lead zinc iodide PbZnI4 (#156)
functional: SCAN
computed minimum direct band gap: 2.407 eV

InBAs2 (#115), (001) biaxial strain, ε = +3%
functional: DFT (PBE)
mean density of states in a window of roughly ±0.2 eV centred on EF: 0.049 states/eV per atom
ΔE vs. the undeformed cell: 13.53 meV atom⁻¹
average in-plane normal stress (+ tensile, − compressive): 3.337 GPa

magnesium cadmium zinc oxide MgCdZn8O10 (#156), uniaxial strain ∥ [1-100]: +2%
functional: DFT (PBEsol)
remark: doubtful: the gap is so narrow that the bands may be inverted
directional harmonic mean hole mass ⟨1/mh*⟩⁻¹: 0.677 m_e

Pt3TiSi3Ge (#6)
functional: DFT (PBE)
average volume per atom: 16 Å^3/atom

AuCu3-type Ga3Lu, uniaxial strain ∥ [111]: +4.5%, transverse dimensions constant
functional: DFT (PBE)
remark: without LO-TO splitting
highest optical phonon frequency at Γ: 168 cm^-1

intermetallic AgCu2Sn (#160)
functional: DFT (PBEsol)
mean density of states in a window of roughly ±0.2 eV centred on EF: 0.221 states/eV per atom

h-scandium nitride (#194)
functional: hybrid DFT (HSE06)
computed bandgap energy: 1.4 eV
expt.: ScN (Fm-3m): band gap = 0.9 eV

ordered Ge1.5Si1.5N4 (#146)
functional: revPBE
remark: doubtful: it includes the strain energy of another functional's geometry
heat of formation: -0.4 eV/atom

WTeO6 (#99)
functional: PET-OMat-S (machine-learned potential)
remark: doubtful
shear modulus (VRH average): 147.7 GPa
Hill Young's modulus EH: 355.2 GPa
highest phonon frequency at q = 0 for the cell used in the calculation: 1026 cm^-1
ν (Hill average): 0.203
longitudinal wave velocity of the polycrystalline aggregate: 8.119 km/s
vt (polycrystal): 4.958 km/s

In5P4As (I-4m2)
functional: DFT (PBE)
remark: doubtful: the gap is so narrow that the bands may be inverted
electron effective mass: 0.02 m_e

sodium niobate (#160)
functional: DFT (PBE)
lowest ω_opt(Γ) (< 0 if imaginary): 90.38 cm^-1
average electronic part of the relative permittivity: 5.127

WS3 (Pm-3m)
functional: DFT (PBEsol)
mean density of states in a window of roughly ±0.2 eV centred on EF: 0.624 states/eV per atom
Fermi-surface average of vF: 5.413 10⁵ m/s
shear modulus (VRH average): 44.18 GPa
Hill Young's modulus EH: 116.2 GPa
elastic stiffness c11: 239.6 GPa
elastic stiffness c12: 37.26 GPa

ordered In0.5Ga1.5O3 (#8), under 1.5 GPa pressure
functional: DFT (PBEsol)
remark: doubtful
directional harmonic mean hole mass ⟨1/mh*⟩⁻¹: 1.443 m_e

ScAlSb2 (R3m)
functional: DFT (PBEsol)
remark: doubtful: it includes the strain energy of another functional's geometry
heat of formation: -0.2 eV/atom

calcium scandium zirconium oxide CaSc2ZrO6 (#14)
functional: hybrid DFT (HSE06)
computed minimum direct band gap: 4.914 eV

hafnium zirconium titanium nitride Hf2Zr2TiN5 (#71)
functional: DFT (PBEsol)
average volume per atom: 11 Å^3/atom